{"compound": "K2CeErSe4", "space_group": "P2/m", "method": "r2SCAN+rVV10", "net moment μ_net not counting the erbium 4f electrons [μB per formula unit]": 1, "magnetic polarization J without the 4f moments of erbium [T]": 0.049}